Calculations on C8H18BrNO2SZn [P-1] with r2SCAN+rVV10 yield a density of states effective mass for electrons of 4.4 m₀, a conduction-band effective DOS at room temperature of 2.3e+20 cm⁻³, a CB1–CB2 separation of 0.01 eV, an effective mass of holes of 10 m₀, a valence band DOS mass of 6.5 m₀ and a 300 K effective density of valence-band states N_V of 4.1e+20 cm⁻³.

Calculations on Bi2Na2K3Cs [P3m1] with r2SCAN+rVV10 yield a mean Cs Bader volume of 45.6 Å^3, a mean K Bader volume of 27.0 Å^3, a mean Na Bader volume of 14.8 Å^3 and a mean Bi Bader volume of 84.3 Å^3.

Calculations on the 99Ru Mössbauer spectrum of Y6Ru5Cu [Cmmm] with r2SCAN meta-GGA yield a ⟨δ⟩ relative to Ru metal of -0.16 mm/s.

With HSE06 hybrid DFT, we obtain for Cu3Cr8SnS16 [R3m] a calculated E_g of 0.00 eV.